Computed values

* (101)-oriented alpha-cristobalite SiO2 with 4.9 Q3 Si-OH surface sites per nm², band of the bend of OH bonded to Hf and Si (one mode per cell) at the reacting site after the step O-HfBr3* + H → O-HfBr2* + HBr (earlier: HfBr4 binds at O-H and loses Br as HBr), 1.6 nm² per periodic cell: DFT (PBEsol) (remark: not checked against measurements; the product may have lower forms) IR intensity per cell with the field normal to the surface 100 km/mol